crystal; symmetry; case; functional; remark; result
additional silver atom in the amorphous Al3O3N matrix; -; midgap Fermi level; r2SCAN+rVV10 on r2SCAN geometries; "not checked against measurements; a learned potential made the glass"; thermodynamically stable charge state 1 e
Si; Fd-3m; Cd on Si's site at the perfect screw dislocation, Burgers vector 1/2⟨110⟩, line along ⟨110⟩, core structure: glide set, reconstructed with a double period, one defect per 15.4 Å of line; HSE06 on r2SCAN geometries; not checked against measurements; "thermodynamically stable defect charge state at the core, midgap Fermi level 0.00 e; equilibrium charge state q in the bulk for EF = E_VBM + Eg/2 -1 e; core-site defect level (0/-1) above bulk Ev 0.79 eV; (+1/0) transition level above the bulk valence band maximum for the defect in bulk material 0.20 eV; (0/-1) transition level above the bulk valence band maximum for the defect in bulk material 0.47 eV; (-1/-2) transition level above the bulk valence band maximum for the defect in bulk material 0.83 eV"
an extra Rh atom in amorphous SiOₓ with x = 1.5; -; Fermi level at mid-gap; r2SCAN+rVV10 on r2SCAN geometries; "not checked against measurements; the glass is a bond-switching model; no lower charge was tried"; thermodynamically stable charge state 0.00 e
C; Fd-3m; Ge on C's site at the 30° Shockley partial, Burgers vector 1/6⟨112⟩, line along ⟨110⟩, glide plane (111), core structure: glide set, with its core atoms paired along the line, one defect per 10.1 Å of line; HSE06 on r2SCAN geometries; not checked against measurements; "thermodynamically stable defect charge state at the core, midgap Fermi level 0.00 e; equilibrium charge state q in the bulk for EF = E_VBM + Eg/2 0.00 e; core-site defect level (0/-2) above bulk Ev 4.28 eV"